TiNbC2 [R-3m, #166], pair: Nb Ti / a learned potential / ML-potential energy change for the most favourable interchange of two atoms (ML-relaxed cells, not DFT-relaxed) 0.00 eV / MLIP energy of the most stable alternative ordering relative to the crystal (smallest cells, or any cell if clearly below the crystal, relaxed with the MLIP but not DFT) -5 meV per atom
Mg2InSbO6 [R3, #146], pair: In Mg / a learned potential / ML-potential energy change for the most favourable interchange of two atoms (ML-relaxed cells, not DFT-relaxed) 0.37 eV / MLIP energy of the most stable alternative ordering relative to the crystal (smallest cells, or any cell if clearly below the crystal, relaxed with the MLIP but not DFT) 6 meV per atom
Cu2HgSnTe4 [I-42m], pair: Cu Hg / a learned potential / ML-potential energy change for the most favourable interchange of two atoms (ML-relaxed cells, not DFT-relaxed) 0.22 eV / MLIP energy of the most stable alternative ordering relative to the crystal (smallest cells, or any cell if clearly below the crystal, relaxed with the MLIP but not DFT) 5 meV per atom
awaruite (FeNi3), pair: Fe Ni / a learned potential / ML-potential energy change for the most favourable interchange of two atoms (ML-relaxed cells, not DFT-relaxed) 0.49 eV / MLIP energy of the most stable alternative ordering relative to the crystal (smallest cells, or any cell if clearly below the crystal, relaxed with the MLIP but not DFT) 15 meV per atom